DFT results

We ran transition-state theory on ωB97M-V//r2SCAN+rVV10 on the reaction O-H* + Ru(EtCp)(dmpd) → O-Ru(EtCp)* + Hdmpd (Ru(EtCp)(dmpd) = (2,4-dimethylpentadienyl)(ethylcyclopentadienyl)ruthenium) on amorphous HfO2 with 6.7 OH per 100 Å² of surface (cell footprint 1.19 nm², gas pressure set to 10 Pa) (remark: r2SCAN+rVV10 missed its lab check on sticking probabilities; one patch of a glass that a learned potential made) and found that its log10 of the net rate per site in s⁻¹, ignoring competing reactions (150 °C) is -6.0, its log10 of the net rate per site in s⁻¹, ignoring competing reactions (250 °C) is -3.0, its log10 of the net rate per site in s⁻¹, ignoring competing reactions (350 °C) is -2.6 and its log10 of the net rate per site in s⁻¹, ignoring competing reactions (450 °C) is -2.6.